MgZn2O3 (P3m1), +3% biaxial strain in the (10-10) plane, other dimensions held by LDA -> E(ε) − E(0) 19.76 meV per atom, avg. in-plane stress (+ = tension) 8.662 GPa
monoclinic Na6LiAgS4 (No. 12), +2% biaxial strain in the (010) plane, other dimensions held by GGA-PBEsol -> E(ε) − E(0) 3.762 meV per atom, avg. in-plane stress (+ = tension) 1.346 GPa